DFT results

| Compound | Case | Method | Remark | Thermochemical threshold energy at 0 K [eV] |
|---|---|---|---|---|
| gas-phase ion-pair formation e⁻ + ZnEt(nBu) → ZnEt⁻ + nBu⁺ (rearranged) + e⁻ | - | B2GP-PLYP-D3(BJ)//ωB97X-D3(BJ) | not checked against measurements | 9.14 |
| gas-phase dissociative ionization e⁻ + Ir(hfac)(C2H4) → Ir(hfac) + C2H4⁺ + 2 e⁻ | hfac: hexafluoroacetylacetonato | r²SCAN-D4//ωB97X-D3(BJ) | not checked against measurements | 12.76 |
| the gas-phase dissociative electron attachment e⁻ + ZrCl(OH) → ZrCl + OH⁻ | - | B2GP-PLYP-D3(BJ)//ωB97X-D3(BJ) | not checked against measurements; a ground state's spin is unsure | 4.05 |
| InF2⁻ formation by electron attachment to gas-phase InF2Cl with loss of a neutral chlorine atom | - | B2GP-PLYP-D3(BJ)//ωB97X-D3(BJ) | not checked against measurements | 0.33 |
| the gas-phase dissociative ionization e⁻ + Hf(EtCp)(NMe2) → Hf(EtCp) + NMe2⁺ + 2 e⁻ | - | PBE0-D3(BJ)//ωB97X-D3(BJ) | not checked against measurements; a ground state's spin is unsure; the ion is taken intact, though it has a lower isomer | 12.46 |
| dipolar dissociation (DD) channel e⁻ + WFCl2 → F⁻ + [WCl2]⁺ + e⁻ (gas phase) | - | CCSD(T)//ωB97X-D3(BJ) | not checked against measurements | 10.32 |
| gas-phase ion-pair formation e⁻ + InMe2(iBu) → InMe2⁻ + iBu⁺ (rearranged) + e⁻ | - | ωB97M-V//ωB97X-D3(BJ) | not checked against measurements | 7.74 |
| CH2F⁻ + CF3 fragmentation channel in DEA to gaseous CH2FCF3 | parent molecule: 1,1,1,2-tetrafluoroethane | PBE0-D3(BJ)//ωB97X-D3(BJ) | not checked against measurements | 3.95 |
| the gas-phase dissociative electron attachment e⁻ + BeF → Be + F⁻ | - | B2GP-PLYP-D3(BJ)//ωB97X-D3(BJ) | not checked against measurements | 2.52 |
| electron-induced cleavage of a free FeBr(CO) molecule into neutral FeBr, the CO⁺ fragment ion and 2 outgoing electrons | - | PBE0-D3(BJ)//ωB97X-D3(BJ) | not checked against measurements; a ground state's spin is unsure | 15.71 |
| electron-induced cleavage of a free Ru(CO)4(NH3) molecule into neutral Ru(CO)3(NH3), the CO⁺ fragment ion and 2 outgoing electrons | - | B2GP-PLYP-D3(BJ)//ωB97X-D3(BJ) | not checked against measurements | 15.20 |
| gas-phase dissociative ionization e⁻ + nOctSH → CH2CH2CH2CH2CH2CH2SH + C2H5⁺ + 2 e⁻ | parent molecule: 1-octanethiol | B2GP-PLYP-D3(BJ)//ωB97X-D3(BJ) | not checked against measurements | 11.72 |
| electron-attachment-induced cleavage of vapor-phase GeBr2I2 into neutral GeBr2I and the atomic iodine anion | - | CCSD(T)//ωB97X-D3(BJ) | not checked against measurements | -0.59 |
| the gas-phase dissociative ionization e⁻ + InS → In⁺ + S + 2 e⁻ | - | ωB97M-V//ωB97X-D3(BJ) | not checked against measurements | 8.77 |
| gas-phase dissociative ionization e⁻ + CH2(SiMe3)2 → (CH3)2SiCH2Si(CH3)3⁺ (rearranged) + CH3 + 2 e⁻ | parent molecule: bis(trimethylsilyl)methane | ωB97M-V//ωB97X-D3(BJ) | not checked against measurements | 9.55 |
| the gas-phase dissociative ionization e⁻ + Cu(NEt2) → Cu + NEt2⁺ (rearranged) + 2 e⁻ | - | r²SCAN-D4//ωB97X-D3(BJ) | not checked against measurements | 7.26 |